First-principles data

tetragonal TiNdNaO4 in P-42_1m, #113
functional: DFT (r2SCAN)
incompressibility: 117 GPa

trigonal Ta2CuS4 in P3m1, #156
functional: DFT (r2SCAN)
incompressibility: 55 GPa